formula; symmetry; system; method; remark; result
otherwise clean InAs(110); -; "reaction Ga(CH3)2* → GaCH3* + CH3* (decomposition of an adsorbed fragment; the group's CH3 moves to a surface In atom that is bonded to its site, and its Ga atom bonds to a surface As atom that is two bonds from its site) at two bonded surface atoms (In-CH3 and As-Ga(CH3)2), 1.57 nm² cell"; HSE06-D3(BJ)//r2SCAN+rVV10; not checked against measurements; "reaction energy (negative = exothermic) 0.60 eV; ΔEr (product at best site found) 0.26 eV"
Ru; P63/mmc; H-S pair (interstitial H and S on Ru's site), 96-site supercell; DFT (r2SCAN); not checked against measurements; binding energy (most stable structure identified, positive for attraction and negative for repulsion) 0.255 eV
β-ZrF4(100) carrying one extra ZrF4 formula unit; -; reaction Zr* + 4 F* + CO(g) → ZrF4(CO)(g) at the added Zr atom (originally bonded to 6 F), surface area of 1.54 nm² per cell; ωB97M-V//r2SCAN+rVV10; not checked against measurements; overall reaction energy, normalised to the number of atoms removed 1.75 eV
α-aluminum oxide; -; tantalum incorporated on the aluminum sublattice (TaAl), charge +1, spin 1/2, about C1 symmetry, nucleus: Ta with 6 O at 1.91 to 2.09 Å, part of the defect and with the most spin; hybrid DFT (HSE06); "transition-metal guests' couplings missed their lab check; the orbital term is left out, and may be large; the isotropic part lacks core polarization; in a test radical the isotropic part was over 25% off the all-electron value"; anisotropic hf constant b(¹⁸¹Ta) (defined by A∥ = a + 2b) -86.5 MHz
zinc-blende SiGe; F-43m; interstitial Mn, an ordered alloy, charge 0, spin 3/2, about C3v symmetry, nucleus: Ge with 4 Si at 2.38 to 2.40 Å, 4.9 Å from the atom with the most spin; DD-PBE0 on HSE06 geometries; "the ground state is unsure; the isotropic part lacks core polarization"; "a_iso(⁷³Ge) -3.94 MHz; ⁷³Ge dipolar hyperfine constant T (A∥ = a_iso + 2T) -0.51 MHz"
zinc sulphide (ZnS); #186; (0001) cleavage, wurtzite phase, 2.34 Å gap between atomic planes at the cut, one surface ending in Zn, the other in S; DFT (r2SCAN); not checked against measurements; "theoretical cohesive strength for rigid-block separation 17.2 GPa; displacement jump at peak traction 0.6 angstrom"
intermediate in the aqueous cleavage of the Si-Ge bond of Si(GeH3)3-GeH3 (a cluster model of SiGe) by water (helped by H3PO4); -; "3 further explicit waters, etchant at 1 mol/L, direct path with no adduct; at this point: with the bond broken and a new group on the center"; ωB97M-V/SMD//B3LYP-D4; -; "IAO-derived charge of the silicon center 0.58 e; IAO partial charge of the leaving germanium atom -0.32 e; WBI(Si–O, new bond) 0.69"
a single Sn adatom on bare β-Si3N4(0001); -; unreacted with the surface; r2SCAN+rVV10; "this method missed its lab check; the surface is metastable, as it has a lower form"; adatom binding energy Eb, free-atom reference (positive = bound) 4.01 eV
nickel (Ni); #225; isolated 3 nm thick (111) slab, 15-layer slab; DFT (PBEsol); -; "geometry-optimised interlayer separation (layers 1 and 2 from the top) 1.973 angstrom; geometry-optimised interlayer separation (layers 2 and 3 from the top) 1.999 angstrom; geometry-optimised interlayer separation (layers 3 and 4 from the top) 2.002 angstrom"
a-In–Ga–Zn–O with cation ratio In:Ga:Zn = 4:1:1; -; "O atom (bonded to 4 In; 2.77 Å from the defect) at interstitial H (charge -1; as a hydroxyl; nearest metals In at 2.5 Å, In at 2.7 Å, In at 2.8 Å, In at 3.2 Å and In at 3.3 Å)"; DFT (r2SCAN); "such values missed their lab check; a learned potential made the glass; metals trap two of the electrons, and in HSE06 such forms are almost never as stable as charge +1; includes a lasting rearrangement of the glass"; "¹⁷O quadrupole coupling C_Q (eQV_zz/h) 3.08 MHz; quadrupolar asymmetry 0.12"
reaction Al(acac)I* → AlI* + acac* on Al-terminated Ni2Al3(10-11); -; acac: acetylacetonate; r2SCAN+rVV10//rev-vdW-DF2; the same calculation in rev-vdW-DF2 missed its lab check; transition-state energy relative to the adsorbed reactant 1.21 eV
CH3NCH* dissociation into CH3N* and CH* on the Si/Ti-terminated Ti5Si3(0001) surface; -; -; harmonic transition-state theory on RPBE//rev-vdW-DF2; the program warned about an electronic state; "log10 of the forward rate constant in s⁻¹ at 200 °C 2.3; log10 of the forward rate constant in s⁻¹ at 300 °C 4.3; log10 of the forward rate constant in s⁻¹ at 400 °C 5.7; log₁₀(k_−1/s⁻¹), reverse step, per site with θ = 1 for each reacting adsorbate, T = 300 °C -6.5"
α-quartz SiO2(10-10) with 7.6 vicinal silanols per nm², after adsorbing 6.1 HCl per nm²; -; reaction HCl(g) → HCl(surface, split or whole), 1.31 nm² cell; RPA@PBEsol//r2SCAN+rVV10; not checked against measurements; coverage-averaged reaction energy, 0 → this coverage -0.22 eV
freestanding (110)-oriented tetragonal ZrO2 (P42/nmc) thin film with a thickness of 6 cation layers; -; planes indexed in a 3.6 Å × 3.6 Å × 5.2 Å cell, peroxide-type O adatom coverage of 1 per 26 Å² cell on each face; HSE06 on r2SCAN+rVV10 geometries; "not checked against measurements; the bare film is only metastable; it may have no barrier to the lower form; only metastable"; "adsorption energy per O atom as peroxide, relative to the bare film and O2 (negative if favorable) 0.028 eV; ionisation energy minus that of the adsorbate-free film (taken from the bulk valence band edge, mean of both sides) 0.01 eV"
the reaction Al(CH3)3* → Al(CH3)2* + CH3* on Al-terminated Al3Ti(110) precovered with 15.0 F per nm²; -; 1.4 nm² cell; harmonic transition-state theory on r2SCAN+rVV10//rev-vdW-DF2; "the same calculation in rev-vdW-DF2 missed its lab check on clean surfaces' barriers; the surface itself rearranges; the layer has a lower arrangement that the search missed; the saddle has no imaginary mode on a rigid slab; may include a further rebuilding of the surface; the saddle is mainly another motion than the bond's breaking"; "log10 of the forward rate constant in s⁻¹ at 200 °C 4.7; log10 of the forward rate constant in s⁻¹ at 300 °C 5.9; log10 of the forward rate constant in s⁻¹ at 400 °C 6.7"
layered La-doped Pca2₁ HfO2, La on 6.25% of cation sites filling adjacent cation planes ⊥ b in turn, with compensating vacancies on 1.56% of O sites; -; tetragonal-phase-mediated homogeneous ferroelectric switching, Hf30La2O63 supercell, zero external stress; DFT-LDA; "not checked against measurements; the tetragonal structure is distorted"; "energy of the switched state referenced to the as-built state, dopants staying on the same sites 24.9 meV per formula unit; ½ΔP on switching, c-axis component 51.0 μC cm⁻²"
polar orthorhombic HfO2 (space group Pca2_1) with 6.25% of the cations replaced by Al and 3.12% by W; -; zero stress, single Hf29Al2WO64 SQS, homogeneous polarization switching via the tetragonal phase; DFT (r2SCAN); "not checked against measurements; the tetragonal structure is distorted"; "polarization switching barrier 39.7 meV per formula unit; energy of the switched state referenced to the as-built state, dopants staying on the same sites 9.9 meV per formula unit; ½ΔP on switching, c-axis component 45.5 μC cm⁻²"
the aqueous cleavage of the Ge-Si bond of Ge(SiH3)(OH)2-SiH3 (a cluster model of SiGe) by HF with acetic acid; -; 3 further explicit waters, etchant at 1 mol/L, its parts already together, associative path; ωB97M-V/C-PCM//B3LYP-D4; this method missed its lab check; relative Gibbs energy of the pre-reactive complex (25 °C, separated reactants as zero) 14.0 kJ mol⁻¹
bare (111) surface of cubic bixbyite Y2O3; -; "surface O atom (bonded to H and 3 Y; 0.2 Å above the adsorbate-free surface's top heavy atom) beside reacted acetylacetone (enol) (split into C5H7O2 (on Y) and H (on O)), areal coverage of 0.52 per square nanometer"; r2SCAN on r2SCAN+rVV10 geometries; other products may be lower; "Bader atomic charge q(O) in the electronic ground state -1.41 e; O Bader charge (core-hole state, incl. hole charge) -0.88 e"
wurtzite aluminum nitride; -; silicon–oxygen defect pair (SiAl–ON), charge +1, spin 1/2, about Cs symmetry, nucleus: Al with 4 N at 1.87 to 1.92 Å, 3.02 Å from the atom with the most spin, mean of 2 alike; PBEsol on HSE06 geometries; this charge is never the stable one; "²⁷Al CQ 4.17 MHz; atomic spin population (Voronoi partitioning) 0.014 electrons"
zinc-blende ZnSe; F-43m; vacancy of Zn next to a vacancy of Zn, charge -2, atom: Zn with 3 Se at 2.37 to 2.40 Å, 4.3 Å from the defect; DFT (r2SCAN); -; "ground-state q_Bader(Zn) 0.77 e; shift in the QTAIM atomic charge of Zn from its value in the defect-free crystal -0.03 e"
the reaction CH2CHCH(CH2)O* → CH2CCH(CH2)O* + H* on Rh(100); -; -; rev-vdW-DF2; -; "length of the breaking C-H bond in the transition state 1.60 angstrom; magnitude of the imaginary frequency at the transition state in the rigid-slab approximation 770 cm-1; net adsorbate charge at the transition state from Bader analysis -0.72 e; ΔZPE‡ (forward) -0.20 eV"
CH3OH* → CH3* + OH* elementary step on molybdenum (321) with 1.8 acac ligands per square nanometre; -; 1.67 nm² cell, acac: acetylacetonate; optB88-vdW//rev-vdW-DF2; "the same calculation in rev-vdW-DF2 missed its lab check on clean surfaces' barriers; the layer has a lower arrangement that the search missed; the program warned about an electronic state; the clean surface's cell may differ in width"; change in transition-state energy from the clean surface, with both energies relative to the gas -0.01 eV
AlP (F-43m) with O replacing 1.56% of the P atoms (3.8×10²⁰ cm⁻³); -; non-SOC calculation, ordered array of charge-neutral dopants, undoped r2SCAN cell parameters, dopant point group 3m; TASK on r2SCAN geometries; not checked against measurements; impurity potential seen by electrons 0.00 eV from EC at a crystal momentum transfer of 1.15 Å⁻¹ (rms matrix element × V_cell) 96 eV Å³
P42/nmc tetragonal HfO2 containing 3.12% silicon and 3.12% titanium on the metal sites; -; zero pressure, one Hf30SiTiO64 SQS; HSE06 on r2SCAN+rVV10 geometries; "not checked against measurements; the tetragonal cell is distorted, and is tetragonal only on average"; computed energy band gap (counting any defect levels) 5.08 eV
clean Cu(111); -; "Ta atom (in C8H24N4Ta; bonded to 4 N, and to Cu of the surface) of the adsorbed product of the step Ta(NMe2)5 → Ta(NMe2)4* + NMe2*, areal coverage of 1.14 per square nanometer"; r2SCAN on r2SCAN+rVV10 geometries; the product may have lower forms; "Bader atomic charge q(Ta) in the electronic ground state 2.38 e; Ta Bader charge (core-hole state, incl. hole charge) 1.94 e; number of electrons gained by the adsorbate on core-hole formation from Bader analysis, which overestimates the charge transfer 1.02"
reaction in which H2O2 in water oxidizes the indium–arsenic bond of the InAs model cluster In(OH)2(H2O)-AsH2; -; 4 extra explicit H2O, [etchant] = 1 M, multistep oxidation pathway; ωB97M-V/C-PCM//B3LYP-D4; "this method missed its lab check; includes the metal's uptake of water; the metal may hold too few waters"; "relative Gibbs energy of the pre-reactive complex (25 °C, separated reactants as zero) -38.2 kJ mol⁻¹; Gibbs energy of the first intermediate relative to the separated reactants, with the bond whole and no new group other than water on the metal after the oxidant has split, 25 °C -233.2 kJ mol⁻¹; ΔG‡ of TS2 (2 H transfers) measured from the separated reactants at 25 °C -216.5 kJ mol⁻¹; ΔG_INT2 vs. infinitely separated reactants, intact bond and no new non-aqua ligand at the metal after oxidant scission, 25 °C -264.7 kJ mol⁻¹; relative Gibbs energy of the post-reaction complex (25 °C, separated reactants as zero) -290.7 kJ mol⁻¹"
aqueous conversion of [Zr(C6H5O)(OH)3(H2O)2] (distorted octahedral, singlet, ligand bound by 1 phenolic O) to [Zr(C6H5O)(OH)3(H2O)3] (pentagonal bipyramidal, singlet, ligand bound by 1 phenolic O); -; "balanced by liquid water; ligand, in any protonation state: phenolate"; ωB97M-V/SMD//B3LYP-D4 with no outer waters; not checked against measurements; standard Gibbs free energy change at 25 °C 34.7 kJ mol⁻¹
monoclinic hafnia; #14; tungsten–strontium defect pair (WHf–SrHf), charge +1, spin 1/2, about C1 symmetry, nucleus: Hf with 7 O at 2.01 to 2.49 Å, 2.03 Å from the atom with the most spin; r2SCAN on HSE06 geometries; this charge is never the stable one; atomic spin population (Voronoi partitioning) -0.014 electrons
the reaction AlH(CH3)2* → AlH(CH3)* + CH3* on Al-terminated θ-CuAl2(001) precovered with 2.2 hfac per nm²; -; 1.83 nm² cell, hfac: hexafluoroacetylacetonate; r2SCAN+rVV10//rev-vdW-DF2; "the same calculation in rev-vdW-DF2 missed its lab check on clean surfaces' barriers; the layer rearranges into a lower form than its reference; counts from the reactant's rearranged layer; the search may have missed a lower arrangement of the layer"; transition-state energy relative to the adsorbed reactant 0.33 eV
(110) CoF2 surface; -; reaction CoCl* + F* → Co vacancy + CoFCl(g) at a top Co atom (originally bonded to 5 F), surface area of 1.25 nm² per cell; r2SCAN+rVV10; not checked against measurements; desorption energy of the volatile etch product 4.42 eV
splitting of surface-bound SiH2I2 into adsorbed SiH2I and one iodine adatom on the silicon-terminated (111) face of NiSi2 precovered with 7.8 chlorine atoms per square nanometer; -; in-plane cell area 1.15 nm²; rev-vdW-DF2; "this method missed its lab check on clean surfaces' barriers; the barrier may be too high, as the path starts above the reactants' lowest state; the surface itself rearranges; the layer rearranges into a higher form than its reference, and a lower one may exist"; "transition-state energy relative to the adsorbed reactant 2.74 eV; ETS − E(gas-phase reactant) 2.41 eV; change in transition-state energy from the clean surface, with both energies relative to the gas 2.72 eV"